With r2SCAN, we obtain for RhAl2O5 in C2/c, monoclinic (remark: the magnetic order is undecided) a magnetic moment of 0.1 μB/atom. Calculations on TiLaN2 in P4/nmm, tetragonal (double counting: fixed, bands: r2scan, kelvin: 600) with r2SCAN+DMFT at 600 K with a fixed double counting yield a magnetic ions' share of the states at the poorer edge of the gap by DMFT, taken as 0 if there is no gap or a wide band sets it of 0.00 %.